First-principles data

Sc2Se3 (R-3c) by r2SCAN -> energy of formation -1.9 eV/atom
rhombohedral Cu3Rh2 (R-3m) by LAK -> energy of formation 0.1 eV/atom
monoclinic Rh2InCu3O6 (C2/m) by PBEsol -> energy of formation -0.9 eV/atom
CuGa3Sb2Te2 (P-4m2) by r2SCAN+rVV10 -> energy of formation -0.3 eV/atom
rhombohedral FeSc2KO6 (R-3) by r2SCAN -> energy of formation -2.5 eV/atom
trigonal Sc2LaNO2 (P-3m1) by mBEEF -> energy of formation -2.8 eV/atom
hexagonal In4Sc3Si2 (P-62m) by PBEsol -> energy of formation -0.3 eV/atom
orthorhombic TlNa3I4 (Cmmm) by PBEsol -> energy of formation -1.2 eV/atom
InAg3 (Pmmm) by SevenNet-0 (machine-learned potential) -> energy of formation 0.0 eV/atom
tetragonal Cu2Be (I4/mmm) by SCAN+rVV10 -> energy of formation -0.1 eV/atom
monoclinic AuAgBaF6 (C2) by HSE06 -> energy of formation -2.1 eV/atom
AsScSeTe2 (R-3m) by r2SCAN+rVV10 -> energy of formation -0.8 eV/atom
tetragonal Al4V2Hf (I4/mmm) by r2SCAN-L -> energy of formation -0.4 eV/atom
orthorhombic VTiGe2Si2 (F222) by r2SCAN+SOC -> energy of formation -0.3 eV/atom
rhombohedral NiRu3Y2 (R-3m) by PBEsol -> energy of formation -0.3 eV/atom
hexagonal PtB (P6_3/mmc) by HSE06 -> energy of formation 0.0 eV/atom
monoclinic Cu6Tl2SeS3 (Cm) by PBEsol -> energy of formation -0.2 eV/atom
hexagonal Ag3Nb4 (P6/mmm) by MACE-MPA-0 (machine-learned potential) -> energy of formation 0.3 eV/atom
cubic PbHg3S4 (P-43m) by PBEsol -> energy of formation -0.2 eV/atom
ScPtAs (F-43m) by r2SCAN -> energy of formation -1.3 eV/atom
rhombohedral Bi2Te3 (R-3m) by optB88-vdW -> energy of formation -0.2 eV/atom; vs measured: formation enthalpy -77.4 kJ/mol (298 K)
tetragonal GaNi2Zn (P4/mmm) by WC -> energy of formation -0.3 eV/atom
rhombohedral In2B5N6P (R3m) by HSE06 -> energy of formation 0.0 eV/atom
trigonal Ni2Co3Ru (P3m1) by r2SCAN -> energy of formation 0.1 eV/atom
hexagonal AlYSi (P-62m) by PBEsol -> energy of formation -0.6 eV/atom
hexagonal CuCsTe (P-6m2) by PET-OMat-S (machine-learned potential) -> energy of formation -0.6 eV/atom
rhombohedral Zn2Cu2CdSe5 (R3m) by SevenNet-l3i5 (machine-learned potential) -> energy of formation -0.4 eV/atom
MgTiPtIr (F-43m) by PBEsol -> energy of formation -0.7 eV/atom
In2SeBr4 (I4/mmm) by LDA -> energy of formation -0.6 eV/atom
tetragonal ZnPd5Nb (P4/mmm) by PBEsol -> energy of formation -0.4 eV/atom
HfZr3N2 (Amm2) by SevenNet-l3i5 (machine-learned potential) -> energy of formation -1.3 eV/atom
Pb2In2STe4 (R3m) by rVV10 -> energy of formation -0.3 eV/atom